{"formula": "PdMnO4", "sg": "C2/m, no. 12", "xc": "HSE06+D3(BJ)", "highest spin magnetic moment among all atomic sites [μ_B]": 3.064}
{"formula": "VCl3 (vanadium trichloride)", "case": "2D form", "xc": "HSEsol", "highest spin magnetic moment among all atomic sites [μ_B]": 1.879}
{"formula": "CuZn7O8", "sg": "P4/mmm, no. 123", "case": "(110) in-plane biaxial strain of +2%", "xc": "HSE", "highest spin magnetic moment among all atomic sites [μ_B]": 0.789}
{"formula": "VMo2Se2Te4", "sg": "P3m1, no. 156", "xc": "r2SCAN+rVV10", "highest spin magnetic moment among all atomic sites [μ_B]": 1.272}
{"formula": "Fe2Ba2OSe2Cl2", "sg": "I4/mmm, no. 139", "xc": "HSE", "highest spin magnetic moment among all atomic sites [μ_B]": 3.599}
{"formula": "KRbCd2Ru2Cl12", "sg": "C2", "xc": "HSE", "highest spin magnetic moment among all atomic sites [μ_B]": 0.879}
{"formula": "Tb2Ba3O5Cl2", "sg": "I4/mmm, no. 139", "case": "(110) in-plane biaxial strain of -1.2%", "xc": "HSEsol", "highest spin magnetic moment among all atomic sites [μ_B]": 5.848}
{"formula": "BeMnS2", "sg": "I-42d", "case": "at 4.5 GPa", "xc": "PBEsol+SOC", "highest spin magnetic moment among all atomic sites [μ_B]": 3.969, "largest magnitude of the atomic orbital moment μ_L [μ_B]": 0.006}
{"formula": "Fe6PtNi", "sg": "Fm-3m", "case": "+1.5% biaxial strain in the (110) plane", "xc": "GGA-PBEsol", "highest spin magnetic moment among all atomic sites [μ_B]": 2.640, "energy relative to the unstrained structure [meV per atom]": 0.814, "mean in-plane stress σ_∥ (positive = tensile) [GPa]": 0.445}
{"formula": "V4Cd5O12", "sg": "C2/c", "xc": "HSE", "highest spin magnetic moment among all atomic sites [μ_B]": 1.669}
{"formula": "Sc3CoPt2", "sg": "P4/mmm", "case": "at 12 GPa", "xc": "PBEsol+SOC", "remark": "doubtful", "highest spin magnetic moment among all atomic sites [μ_B]": 0.356}
{"formula": "C10H14N4NiO10", "sg": "P-1, no. 2", "case": "at 6 gigapascals", "xc": "r2SCAN+rVV10", "highest spin magnetic moment among all atomic sites [μ_B]": 1.659}